DFT results

hybrid DFT (HSE06) run on orthorhombic BKNa2O3 in Pmmn, No. 59 finished: theoretical direct gap Eg^dir = 4.99 eV
hybrid DFT (HSE06) run on hexagonal LiSSe6SiY3 in P63, No. 173 finished: theoretical direct gap Eg^dir = 2.89 eV
hybrid DFT (HSE06) run on Mg2In3Sb4Cl in I-4m2 finished: theoretical direct gap Eg^dir = 0.61 eV, theoretical energy gap including spin-orbit interaction = 0.38 eV, crystal density = 4.66 g/cm^3, E_hull (compound itself excluded from the hull) = 82 meV per atom
hybrid DFT (HSE06) run on tetragonal CsHgO in I4/mmm, No. 139 finished: theoretical direct gap Eg^dir = 2.96 eV
hybrid DFT (HSE06) run on trigonal IO6ScSe in P3, No. 143 finished: theoretical direct gap Eg^dir = 4.86 eV
hybrid DFT (HSE06) run on NaHSe in P21/m finished: theoretical direct gap Eg^dir = 3.64 eV
hybrid DFT (HSE06) run on monoclinic BeGeO3 in Cc, No. 9 finished: theoretical direct gap Eg^dir = 5.71 eV
r2SCAN+rVV10 run on tetragonal Cl2MgO2Sr2 in I4/mmm, No. 139 finished: theoretical direct gap Eg^dir = 4.54 eV
hybrid DFT (HSE06) run on trigonal Cl6ThTl2 in P-3m1, No. 164 finished: theoretical direct gap Eg^dir = 5.32 eV
hybrid DFT (HSE06) run on beta-GaS in P63/mmc, No. 194 finished: theoretical direct gap Eg^dir = 2.71 eV; vs experimental value: smallest direct gap 3.1 eV (hexagonal layered)
hybrid DFT (HSE06) run on orthorhombic K2Se2Te in Immm, No. 71 finished: theoretical direct gap Eg^dir = 1.23 eV
hybrid DFT (HSE06) run on trigonal AuBeS3Sc in P3m1, No. 156 finished: theoretical direct gap Eg^dir = 2.49 eV